| crystal | case | functional | remark | result |
|---|---|---|---|---|
| amorphous multicomponent oxide with In, Ga and Zn cations in a mole ratio of 2:1:3 | In atom (bonded to 6 O; to 5 O without the defect; 2.90 Å from the defect) at interstitial H (charge +1; as a hydroxyl; nearest metals Zn at 2.3 Å, Zn at 2.4 Å, Ga at 2.5 Å, In at 2.9 Å and In at 2.9 Å) | LAK on r2SCAN geometries | such values missed their lab check, which had only other elements; a learned potential made the glass | quadrupole coupling constant C_Q of ¹¹⁵In -407 MHz |
| the aqueous oxidation of the Ga-Sb bond of GaCl2(H2O)-SbH2 (a cluster model of GaSb) by Br2 | 3 further explicit waters, etchant at 1 mol/L, multistep oxidation | ωB97M-V/SMD//B3LYP-D4 | this method missed its lab check; rough, as its top isn't a saddle; B3LYP-D4 and ωB97M-V disagree, so the saddle may be misplaced; the metal has fewer neighbors than in many solids, so may react far more easily than its film; the metal may hold too few waters; ωB97M-V's barriers on metals are below measured ones | ΔE‡_elec(gas) contribution to ΔG‡ (25 °C) -68.6 kJ mol⁻¹; implicit solvation term in ΔG‡ (25 °C) 36.2 kJ mol⁻¹; ΔZPE‡ at 25 °C 2.1 kJ mol⁻¹; thermal enthalpy term in the activation free energy at 25 °C 1.5 kJ mol⁻¹; entropic barrier −TΔS‡ at 25 °C 54.1 kJ mol⁻¹ |